First-principles data

Calculations on Ca3Au3Ga (C2/m) with r²SCAN yield a ρ × λ (worst axis) of 38.9 ×10⁻¹⁶ Ω m².